Computed values

Q: What does rev-vdW-DF2 give for the loss of one H atom from adsorbed SiH3OH to the Ru(10-15) surface, leaving SiH2OH* and H* (remark: this method missed its lab check; it probably has a faster way to split; no saddle, as the path falls straight to the products; a reactant or product has no intact minimum)?
A: The energy of the proposed path's top relative to the gas-phase reactant is -2.90 eV.

Task: estimate the r2SCAN+rVV10//rev-vdW-DF2 result for MoOCl4* → MoOCl3* + Cl* on Mo(110) precovered with 6.2 O/nm² (cell cross-section 1.12 nm^2) (remark: the same calculation in rev-vdW-DF2 missed its lab check on clean surfaces' barriers; no saddle, as the path falls straight to the products).
Answer: energy of the proposed path's top relative to the gas-phase reactant -5.50 eV